DFT results

compound, method, remark, thermochemical threshold at 0 K [eV]
gas-phase EI fragmentation pathway SiH3(SH) + e⁻ → [SiH3]⁺ + SH + 2e⁻, CCSD(T)//ωB97X-D3(BJ), not checked against measurements, 11.79
electron-attachment-induced cleavage of vapor-phase TaH2Cl3 into neutral TaH2Cl2 and the atomic chlorine anion, ωB97M-V//ωB97X-D3(BJ), not checked against measurements, 0.49
Cu⁺ + Br⁻ ion-pair channel in gas-phase electron–CuBr collisions, B2GP-PLYP-D3(BJ)//ωB97X-D3(BJ), not checked against measurements, 7.81
gas-phase dissociative ionization e⁻ + HfF2(NMe2) → HfF(NMe2)⁺ + F + 2 e⁻, CCSD(T)//ωB97X-D3(BJ), not checked against measurements, 13.30